Simulation summary

1. TiVC$_{2}$ (P4/mmm), point defect $\mathrm{Mn_{Ti}}$, 1 in every 8 substituted: DFT-PBEsol lattice constant a 2.962 Å, lattice constant c 4.179 Å, mean distance from the doped site to its 6 nearest neighbours 2.053 Å, change in volume per atom -1.144 %
2. ZnGeN$_{2}$ (zinc germanium dinitride) (P3m1), point defect $\mathrm{H_{i}}$[0], pure-element reservoirs, 36-atom supercell: PBE+D3 (remark: doubtful: it includes the strain energy of another functional's geometry) defect formation energy 0.59 eV
3. wurtzite gallium(III) antimonide (10$\bar{1}$0), 3.7 Å thick film: DFT-PBEsol surface energy 0.43 J/m²
4. yuanjiangite (AuSn), (10$\bar{1}$0)-oriented surface, 15.0 Å thick film: PET-MAD-S 1.6 (machine-learned potential) surface energy 0.69 J/m²